{"formula": "gaseous AuMe(CO)", "case": "name: carbonyl(methyl)gold", "xc": "ωB97X-D3(BJ)", "shortest center-to-ligand Au-C distance [angstrom]": 1.959, "maximum Au–C distance (central atom to ligand) [angstrom]": 2.050, "C-Au-C bond angle [°]": 180}